Sb₃S₂ (#166)
functional: r2SCAN
remark: without LO-TO splitting
highest-frequency Γ mode without LO–TO splitting: 220 cm⁻¹

RbAgCaH₄ (#107)
functional: rev-vdW-DF2
formation energy: -0.02 eV atom⁻¹

Sc₂CuAl₃ (#166)
functional: BEEF-vdW
formation energy: -0.48 eV atom⁻¹

LuAl₂Si₂ (#164), (0001)-plane biaxial strain: -1.6%
functional: r2SCAN
unit-cell parameter a: 4.097 Å
lattice constant c: 6.475 Å
mass density: 5.030 g/cm^3
average nearest-neighbor distance: 2.542 Å
minimum first-shell coordination distance d_min of Si: 2.459 Å
first-shell Si bond distance (max.): 2.525 Å

Ag₂Cu₂InSn (#107), keeping the Pd₂Cu₂InSn lattice
functional: MACE-MPA-0 (machine-learned potential)
wavenumber of the lowest-lying optical phonon at the Brillouin zone centre (negative if imaginary): 60.02 cm⁻¹

Ta2Mo2CN (P-3m1)
functional: r2SCAN
average volume per atom: 13.1 Å3/atom

InGaO₂ (#166)
functional: r2SCAN+D3(BJ)-ATM
average volume per atom: 12.6 Å3/atom

GaAl6BN8 (F-43m), at 3 GPa
functional: PBEsol
remark: without LO-TO splitting
highest-frequency Γ mode without LO–TO splitting: 783 cm⁻¹